First-principles data

crystal; space group; case; functional; remark; result
Al1 Ga3 La1; I4mm, #107; -; r²SCAN; -; electronic density of states near the Fermi level (within about 0.2 eV) 0.331 states/eV per atom
Ge3 Ir2 Ti3; P-62m, #189; (10-10) surface plane, film 12.2 angstroms in thickness; optB88-vdW; -; electronic density of states near the Fermi level (within about 0.2 eV) 0.872 states/eV per atom
IrCo6Ni5; Immm; (001) surface, 15.7 Å film; r²SCAN; -; "electronic density of states near the Fermi level (within about 0.2 eV) 0.880 states/eV per atom; spin polarisation of the electronic states near the Fermi level -62.82 %; maximum atom-resolved spin moment 2.145 μ_B"
Ni2 S3 Ta1; P21/m, #11; nanosheet, 2 layers thick; r2SCAN+D3(BJ); -; electronic density of states near the Fermi level (within about 0.2 eV) 0.650 states/eV per atom
Zr3Se; -; (110) film, about 8 Å thick, with Sn for the outermost Zr; HSE; -; electronic density of states near the Fermi level (within about 0.2 eV) 0.310 states/eV per atom
Ca3 Ir1 Sn3; C2/m, #12; (1 1 0) surface plane, film 8.4 angstroms in thickness; GGA-PBEsol; -; electronic density of states near the Fermi level (within about 0.2 eV) 0.420 states/eV per atom
WCo; R-3m; (10-10) surface, 6.2 Å film; r2SCAN+rVV10; -; "electronic density of states near the Fermi level (within about 0.2 eV) 0.916 states/eV per atom; spin polarisation of the electronic states near the Fermi level -17.31 %; maximum atom-resolved spin moment 1.939 μ_B"
Mo1 W6; Fmmm, #69; -; AM05; -; electronic density of states near the Fermi level (within about 0.2 eV) 0.496 states/eV per atom
V; Im-3m, #229; (10-10) surface plane, film 11.1 angstroms in thickness; rev-vdW-DF2; -; electronic density of states near the Fermi level (within about 0.2 eV) 1.706 states/eV per atom
NbInS2; P-6m2; (11-20) surface, 9.8 Å film; r²SCAN; doubtful; electronic density of states near the Fermi level (within about 0.2 eV) 0.354 states/eV per atom
Ru; R-3m, #166; -; rev-vdW-DF2; -; "electronic density of states near the Fermi level (within about 0.2 eV) 0.890 states/eV per atom; mean Fermi velocity ⟨vF⟩ 5.367 10⁵ m/s"
Au1 Bi2 In8; -; slab cut parallel to the (100) plane, slab thickness of about 8 Å, indexed in the ordered cell, In atoms nearest the surface replaced with Sn; HSE; doubtful; electronic density of states near the Fermi level (within about 0.2 eV) 0.614 states/eV per atom
Sb1 Sr1 Y1; I4/mmm, #139; (1 0 0) surface plane, film 9.5 angstroms in thickness; GGA-PBEsol; -; electronic density of states near the Fermi level (within about 0.2 eV) 1.099 states/eV per atom
Al3 Ir2 Mn1; P4/mmm, #123; (1 0 1) surface plane, film 11.2 angstroms in thickness; r2SCAN+rVV10; -; "electronic density of states near the Fermi level (within about 0.2 eV) 0.347 states/eV per atom; spin polarisation of the electronic states near the Fermi level -23.29 %; maximum atom-resolved spin moment 3.836 μ_B"
Co1 Ni2 Pt2; R3m, #160; (11-20) surface plane, film 7.9 angstroms in thickness; r²SCAN; -; "electronic density of states near the Fermi level (within about 0.2 eV) 0.834 states/eV per atom; spin polarisation of the electronic states near the Fermi level -61.69 %; maximum atom-resolved spin moment 2.180 μ_B"
P1 Pt1 S1; P213, #198; (0 0 1) surface plane, film 5.8 angstroms in thickness; r²SCAN; -; electronic density of states near the Fermi level (within about 0.2 eV) 0.386 states/eV per atom
Co1 Hf1 Si1; Pnma, #62; (0 0 1) surface plane, film 10.5 angstroms in thickness; LDA; -; electronic density of states near the Fermi level (within about 0.2 eV) 0.868 states/eV per atom
YPo; Fm-3m; -; LDA; -; "electronic density of states near the Fermi level (within about 0.2 eV) 0.668 states/eV per atom; mean Fermi velocity ⟨vF⟩ 6.968 10⁵ m/s"
Co1 Ge1 Ti1; -; slab cut parallel to the (10-10) plane, slab thickness of about 10 Å, indexed in the ordered cell, Co atoms nearest the surface replaced with Pd; r²SCAN; -; electronic density of states near the Fermi level (within about 0.2 eV) 0.785 states/eV per atom
Mo3 Ta4; R3m, #160; (11-20) surface plane, film 4.5 angstroms in thickness; GGA-PBEsol; -; electronic density of states near the Fermi level (within about 0.2 eV) 1.249 states/eV per atom
Mo3 Nb2 Ti1; Amm2, #38; (0 1 0) surface plane, film 6.8 angstroms in thickness; HISS+SOC; -; electronic density of states near the Fermi level (within about 0.2 eV) 0.881 states/eV per atom
As4 Bi1 La5; R-3m, #166; -; r²SCAN; -; electronic density of states near the Fermi level (within about 0.2 eV) 0.125 states/eV per atom
Mn1 Nb1 Ru1 Ti1; P4mm, #99; (1 1 0) surface plane, film 6.4 angstroms in thickness; PBEsol+SOC; -; "electronic density of states near the Fermi level (within about 0.2 eV) 0.948 states/eV per atom; maximum atom-resolved spin moment 2.422 μ_B; maximum absolute local orbital moment 0.020 μ_B"
Au1 C2 In1 Ti4; P-6m2, #187; (11-20) surface plane, film 6.1 angstroms in thickness; GGA-PBEsol; -; electronic density of states near the Fermi level (within about 0.2 eV) 0.678 states/eV per atom